First-principles data

crystal & space group & system & functional & remark & result \\
\hline
monoclinic HfO2 & P2_1/c, monoclinic & Te_O defect, 4-coordinate O site, mean O–Hf bond length 2.20 Å, spin-only moments 0 μB (charge +4) and 1 μB (charge +3) & HISS + one-dimensional multiphonon theory with HSE06 coupling & it has rearranged away from the named sites; one charge is never the lowest (negative U); an unsure charge correction; from an extrapolated curve; other routes probably dominate; such values missed their lab check badly, and real capture can be far faster & σ_n (direct multiphonon, 300 K, q = +4) 6e-19 cm² \\
wurtzite GaN & P6_3mc, hexagonal & Ge_N defect, spin-polarized, total moment 2 μB at charge state +3 and 3 μB at charge state +2 & r2SCAN + one-dimensional multiphonon theory with HSE06 coupling & one charge is never the lowest (negative U); the same atoms are lower as another defect; the spin is unsure; a lower electronic state was found; one vibration describes it poorly; one charge would lose its carrier to a band; from an extrapolated curve; other routes probably dominate; depends on where the coupling is taken; such values missed their lab check badly, and real capture can be far faster & σ_n (direct multiphonon, 300 K, q = +3) 1.8e-14 cm² \\
4H-SiC & - & Be_C defect, k configuration on the C sublattice, M(q = +1) = 3 μ_B, M(q = 0) = 2 μ_B & DD-r2SCAN + one-dimensional multiphonon theory with HSE06 coupling & one charge is never the lowest (negative U); the same atoms are lower as another defect; the spin is unsure; from an extrapolated curve; such values missed their lab check badly, and real capture can be far faster & direct multiphonon hole capture cross-section at 300 K, charge state 0 6.9e-18 cm² \\
β-Si3N4 & - & S_N defect, 3-coordinate N site, mean N–Si bond length 1.73 Å, spin-only moments 0 μB (charge +1) and 1 μB (charge 0) & HSE06 + one-dimensional multiphonon theory & one charge is never the lowest (negative U); one vibration describes it poorly; such values missed their lab check badly, and real capture can be far faster & direct multiphonon hole capture cross-section at 300 K, charge state 0 3.9e-21 cm²; direct multiphonon hole capture cross-section at 150 K, charge state 0 1.3e-21 cm²; direct multiphonon hole capture cross-section at 450 K, charge state 0 1.3e-20 cm²; hole capture coefficient C_p at 300 K by direct multiphonon capture, initial charge state 0 4.5e-14 cm³/s; thermal activation energy of σ_p near 300 K, hole capture by the defect in charge state 0 0.06 eV \\
InGaZnO4 & P2/m & Os on Ga's site, with its cations ordered, net spin 2 μB at charge +1 and 3 μB at charge 0 & HSE06 + one-dimensional multiphonon theory & a lower electronic state was found; such values missed their lab check badly, and real capture can be far faster & direct multiphonon hole capture cross-section at 300 K, charge state 0 6.3e-23 cm²; direct multiphonon hole capture cross-section at 150 K, charge state 0 3.2e-24 cm²; direct multiphonon hole capture cross-section at 450 K, charge state 0 9.4e-22 cm²; hole capture coefficient C_p at 300 K by direct multiphonon capture, initial charge state 0 5.1e-16 cm³/s; thermal activation energy of σ_p near 300 K, hole capture by the defect in charge state 0 0.16 eV \\